Simulation summary

Task: estimate the r2SCAN+D3(BJ) result for C₂H₉N₁₁O₈ (C2/c) (P = 2 GPa) (remark: without LO-TO splitting).
Answer: ω_max(Γ) 3622 cm^-1

Q: What does GW (G₀W₀@PBE) give for Ti2Si5C7 (R3m)?
A: The calculated bandgap energy is 1.92 eV.